First-principles data

MoPt₄ in I4/m (under biaxial strain of -1% in the (001) plane) was studied in BLYP, where its electronic density of states near the Fermi level (within about 0.2 eV) equals 0.904 states/eV per atom.
Cr₃N₂ in R-3m was studied in PBEsol, where its electronic density of states near the Fermi level (within about 0.2 eV) equals 0.735 states/eV per atom, its Voigt–Reuss–Hill shear modulus equals 196.0 GPa, its polycrystalline Young's modulus (Hill) equals 492.7 GPa, its elastic stiffness coefficient c11 equals 605.1 GPa, its elastic stiffness coefficient c12 equals 190.8 GPa and its elastic stiffness coefficient c13 equals 174.3 GPa.
Si₄C₃Ge in Pmm2 (+2% equibiaxial strain in (001), other strain components zero) was studied in PBEsol, where its electronic density of states near the Fermi level (within about 0.2 eV) equals 0.102 states/eV per atom and its average in-plane stress (tensile positive) equals 7.199 GPa.
Sc₃Al₄Ge₂ in P-62m was studied in r2SCAN, where its electronic density of states near the Fermi level (within about 0.2 eV) equals 0.486 states/eV per atom.